With SevenNet-l3i5+D3(BJ) (machine-learned potential), we obtain for a neutral Al-on-Ga antisite (site 2 of 3) in Ga2AlP3 in P-4m2 (48-atom cell, from the pure elements) an energy of formation of -0.39 eV.
With vdW-DF, we obtain for an iridium-for-nickel substitution (Ir_Ni) (site 2 of 7) in palladium nickel germanide (PdNi7Ge4) in Pm (1 in 14) (remark: doubtful: it includes the strain energy of another functional's geometry) a substitution energy E_sub of 0.15 eV.